Simulation summary

Calculations on cadmium replacing indium (site 1 of 7) in rhombohedral In7P4As3 (R3m, No. 160) (1 in 21) with DFT (r2SCAN) yield a calculated E_LUMO − E_HOMO of 0.000 eV.

Calculations on monoclinic ordered Sn0.125Ge0.4375Si0.4375 (Pm, No. 6) with rMS-RPBEl yield a calculated E_LUMO − E_HOMO of 0.133 eV.

With DFT (r2SCAN), we obtain for a neutral vacancy on the sulfur sublattice in trigonal plutonium(III) oxysulfide (P-3m1, No. 164) (30-atom cell) a calculated E_LUMO − E_HOMO of 0.000 eV.

Calculations on gallium replacing zinc (site 2 of 3) in trigonal Mg3Zn3S4Se2 (P3m1, No. 156) (1 in 12) with hybrid DFT (HSE06) yield a calculated E_LUMO − E_HOMO of 0.000 eV.

With rev-vdW-DF2, we obtain for tetragonal HfTiNiSi2 (I-4m2, No. 119) a calculated E_LUMO − E_HOMO of 0.000 eV.

With CAM-B3LYP, we obtain for Sb substituting for S (next to 2 Ac, 1 La and 3 Rb) in Rb2AcLaS4 (P2/m) (1 in 16) a calculated E_LUMO − E_HOMO of 3.808 eV, a total spin moment per cell of 1 μ_B and a largest single-site spin moment (m_max) of 0.490 μ_B.

Calculations on molybdenum replacing silicon in pyrochlore-type indium disilicate (1 in 8) with DFT (r2SCAN) yield a calculated E_LUMO − E_HOMO of 0.398 eV.

With hybrid DFT (HSE06), we obtain for thallium replacing rubidium in cubic RbUO3 (Pm-3m, No. 221) (1 in 7) a calculated E_LUMO − E_HOMO of 3.340 eV, a total spin moment per cell of 7 μ_B and a largest single-site spin moment (m_max) of 0.879 μ_B.

With HISS, we obtain for K2IrF6 (P-3m1) a calculated E_LUMO − E_HOMO of 3.192 eV and a largest single-site spin moment (m_max) of 0.654 μ_B.

Calculations on a neutral arsenic-on-antimony antisite (site 3 of 5) in triclinic In7As2Sb5 (P1, No. 1) (42-atom cell) with hybrid DFT (HSE06) (remark: doubtful: the step to a band edge, which was taken from another method's bands, may not hold here) yield a calculated E_LUMO − E_HOMO of 0.112 eV.

With hybrid DFT (HSE06), we obtain for strontium replacing potassium (next to 4 K, 3 Mg and 4 Sn) in hexagonal K4MgCdSn2 (P-6m2, No. 187) (1 in 16) a calculated E_LUMO − E_HOMO of 0.000 eV.

With r²SCANh, we obtain for a neutral vacancy on the antimony sublattice in tetragonal B4PAsSb2 (I-42m, No. 121) (32-atom cell) (remark: doubtful: the moment doesn't fit the electron count, so bands are partly filled on this k-mesh) a calculated E_LUMO − E_HOMO of 0.000 eV, a total spin moment per cell of 1.5 μ_B and a largest single-site spin moment (m_max) of 0.156 μ_B.